Within PW91, KNaO (space group F-43m) (remark: without LO-TO splitting) is found to have a top optical phonon of 239 cm⁻¹.